{"formula": "tetragonal Li2PdF6", "sg": "P42/mnm", "xc": "DFT (r2SCAN)", "mean on-site interatomic force constant (IFC) for Li [N/m]": 49, "mean on-site interatomic force constant (IFC) for Pd [N/m]": 794, "mean on-site interatomic force constant (IFC) for F [N/m]": 152}